According to r²SCAN+rVV10, Ag$_{2}$ZnGeSeS$_{3}$ in Cm, #8 has a m$_{h}$* along the heaviest direction of 8.05 m0, a separation ΔE between the top valence band and the next lower band at the hole band edge of 0.14 eV, a smallest energy separation to the next band among states near the valence band maximum of 0.07 eV and an energy separation between the VBM and the opposite-spin valence band edge of 0.00 eV.

At the r2SCAN meta-GGA level, Mg3BN3 in P63/mmc (remark: or more) shows a m$_{h}$* along the heaviest direction of 50 m0.